rock salt strontium sulfide, +1.6% strain along [111], no Poisson relaxation by WC → computed smallest direct gap 2.851 eV [measured: unstrained SrS (NaCl type, Fm-3m): smallest direct gap = 4.83 eV (single crystal, 2 K, direct gap at X point)]
BiZn3Sr3As2H3 (R3), at p = 2.5 GPa by DFT (r2SCAN) → volume 19.0 Å³ per atom
AgCu2Ti (P4mm) by DFT (PBEsol) → B_0 140 GPa
SrClBr (P4/nmm) by MN15 → computed VBM–CBM gap 6.09 eV
SnSeTe (C2/m) by DFT (PBEsol) → volume 27.4 Å³ per atom
Rh2Ir (I4/mmm) by hybrid DFT (HSE06) → density of states N(E) averaged over approximately E_F ± 0.2 eV 0.816 states/eV per atom, Fermi velocity averaged over the Fermi surface 7.064 10⁵ m/s
HgTl2ClF (I-4m2) by HLE17 → computed VBM–CBM gap 2.92 eV
wurtz-stannite CdAg2SiS4, +1.6% (010) biaxial strain by PET-OMAD-S+D3(BJ) (machine-learned potential) → strain energy per atom 2.150 meV/atom, mean biaxial stress (tension positive) 1.093 GPa
Hf2WNi (P4/mmm), on the lattice of Ti2WNi by hybrid DFT (HSE06) → wavenumber of the lowest-lying optical phonon at the Brillouin zone centre (negative if imaginary) 105.8 cm-1
AuAg3TeSe (R3) by PET-MAD-S 1.6 (machine-learned potential) → stiffness matrix element C11 46.61 GPa, stiffness matrix element C12 36.27 GPa, stiffness matrix element C13 27.02 GPa, stiffness matrix element C33 118.3 GPa, stiffness matrix element C44 1.77 GPa
Al2Zn2MgO6 (R3m) by DFT (PBEsol) → ΔE_f -2.35 eV/atom
LuH2Se2Cl (P21/m) by MGGAC → electron effective mass 0.72 m_e
ZrLi4S4 (I-42m) by PET-OMAD-S+D3(BJ) (machine-learned potential) → volume 19.9 Å³ per atom
CuTi5 (Cmmm) by DFT (r2SCAN) → wavenumber of the lowest-lying optical phonon at the Brillouin zone centre (negative if imaginary) 122.5 cm-1
TaHfSi2C4 (P3m1) by hybrid DFT (HSE06) → volume 12.7 Å³ per atom
Pt3Ca2Si (R-3m) by HISS (remark: without LO-TO splitting) → highest-frequency Γ mode without LO–TO splitting 266 cm-1
CdCa2As2 (Cmc21) by DFT (PBEsol) (remark: doubtful) → ε(0) 19.1
TiGeSi (Fdd2) by hybrid DFT (HSE06) → computed VBM–CBM gap 0.00 eV
WVGe (P-62m) by DFT (r2SCAN) → ΔE_f -0.01 eV/atom
ordered Cs0.5Rb1.5Se (P-4m2) by DFT (r2SCAN) → volume 45.3 Å³ per atom
CdAg2GeS2Te2 (Fmm2) by PET-MAD-S 1.6 (machine-learned potential) (remark: without LO-TO splitting) → highest-frequency Γ mode without LO–TO splitting 313 cm-1
AgSr6N (C2/m) by hybrid DFT (HSE06) → Debye temperature from elastic constants 158.5 K
Ag2Cs3Cl2Br3 (I4/mmm), +2% strain along [110], no Poisson relaxation by r2SCAN+SOC → computed smallest direct gap 2.999 eV
TaNiCo4 (F-43m) by PBEsol+SOC → magnetization M 0.69 Bohr magnetons per atom